1. ZnTi3O [P6_3/mmc, hexagonal]: PBEsol ΔEf -1.2 eV atom⁻¹
2. BaCdMgTe3 [Cmcm]: PET-MAD-S 1.6 (machine-learned potential) (remark: without LO-TO splitting) top zone-centre optical mode 278 1/cm
3. InAl3N4 [P-43m, cubic]: HSE06 (remark: doubtful: it includes the strain energy of another functional's geometry) ΔE_mix vs. F-43m AlN and F-43m InN 58.74 meV atom⁻¹
4. NaBaLaCl6 [P3]: HSE06 theoretical density 3.581 g/cm3, mean nearest-neighbour (NN) spacing 2.948 angstrom, cell length a 7.724 angstrom, c-axis length 4.595 angstrom, Cl-site bond distance averaged over the first neighbor shell 3.273 angstrom
5. BiSb3S4Te2 [Cm], +2% uniaxial strain along [010], other dimensions held: r2SCAN+D3(BJ)-ATM+SOC calculated minimum direct band gap 0.397 eV
6. Ga3BP4 [Pmm2]: r2SCAN ΔEf -0.4 eV atom⁻¹
7. Tl3SbS3 [R3m]: HSE06 calculated minimum direct band gap 2.107 eV
8. MoP2 [Cmc2_1, orthorhombic], under biaxial strain of +1% in the (100) plane: r2SCAN (remark: without LO-TO splitting) top zone-centre optical mode 521 1/cm
9. ScBa2O3 [Immm, orthorhombic]: r2SCAN-L average volume per atom 18 Å³ per atom
10. SnInTi4C2 [P-6m2, hexagonal]: r2SCAN ab-plane electron-phonon resistivity at 300 K 13.45 micro-ohm cm, c-axis electron-phonon resistivity at 300 K 39.94 micro-ohm cm, electron-phonon coupling parameter 0.214, electron mean free path λ (300 K) 10.46 nm
11. ZrGe [Cmcm, orthorhombic]: r2SCAN+SOC average volume per atom 19 Å³ per atom
12. CdZn2C3N6 [C2/m, monoclinic]: MS-B86bl (remark: doubtful) hole effective mass (harmonic mean over directions) 0.811 m0
13. MoTiS4 [R3m, rhombohedral], -0.8% strain applied along the [1-100] axis: r2SCAN+SOC calculated band gap 0.0 eV
14. cubic FeLaO3 [Pm-3m, cubic]: BLYP lowest optical phonon frequency at Γ (imaginary shown as negative) 100.4 1/cm
15. Ga2AlAu3Se6 [C2/m, monoclinic]: PBEsol S-wave velocity of the polycrystalline material 1.437 km/s, θD^el 169.9 K
16. Au3Zr2Al [P4/mmm, tetragonal]: r2SCAN ΔEf -0.5 eV atom⁻¹
17. GaPt2Hf [P6_3/mmc, hexagonal], under biaxial strain of -0.75% in the (11-20) plane: r2SCAN cell length a 4.255 angstrom, c-axis length 8.542 angstrom, theoretical density 15.71 g/cm3, mean nearest-neighbour (NN) spacing 2.626 angstrom, shortest Hf–neighbor distance in the first coordination shell 2.820 angstrom, distance from hafnium to the furthest atom in its first coordination sphere 3.273 angstrom
18. β-Ga2O3 [C2/m], +2% uniaxial strain along [010]: r2SCAN distance from oxygen to the furthest atom in its first coordination sphere 2.103 angstrom, mean transverse strain ε_trans -0.544 %
19. LiNbO3-type SnZnO3, under biaxial strain of +1% in the (11-20) plane: Hartree-Fock calculated minimum direct band gap 12.07 eV [observed: unstrained SnZnO3 (R3c): band gap = 3.4 eV]
20. W2VN3 [Cm, monoclinic]: HSE06 density of states N(E) averaged over approximately EF ± 0.2 eV 0.440 states/eV per atom
21. Sn2ZrSSe5 [P3m1, trigonal]: rVV10 average volume per atom 26 Å³ per atom
22. HfSTe [P3m1, trigonal]: HSE06+D3(BJ) ΔEf -1.4 eV atom⁻¹
23. Be2ZnCdS4 [Pm]: PBEsol lowest optical phonon frequency at Γ (imaginary shown as negative) 62.90 1/cm, mean electronic dielectric constant ε∞ 5.890, directionally averaged long-wavelength refractive index 2.427
24. InAsO4 [I-4]: HSE06 average volume per atom 20 Å³ per atom